First-principles data

Crystal & System & Method & Remark & Interatomic distance from Ti averaged over its first nearest neighbors (1NN) [Å] & Minimum nearest-neighbor bond length d$_{min}$ of Ti [Å] & Maximum nearest-neighbour distance of Ti [Å] & Displacement of the Ti atom from its ideal lattice site [Å] & Average nearest-neighbor distance of the replaced atom in the undoped crystal [Å] \\
\hline
InGaZnO$_4$ (R3m) with [Ti_Zn] = 4.9×10²⁰ cm⁻³ (4% of all Zn sites) & crystal with Ga and Zn in separate layers, periodic array of neutral dopants, at the undoped r2SCAN lattice, site symmetry 3m & r2SCAN & not checked against measurements & 1.857 & 1.856 & 1.858 & 0.04 & 1.987 \\